Calculated properties

We ran GGA-PBEsol on AlB2N2P (#119) (-2.4% (001) biaxial strain) and found that its shear sound speed (polycrystalline) is 7.200 km s⁻¹ and its elastic Debye temperature θD is 1139 K.

When InGa2AlP4 (#111) is calculated with r2SCAN+rVV10 (remark: doubtful: it includes the strain energy of another functional's geometry), the formation energy is -0.50 eV atom⁻¹.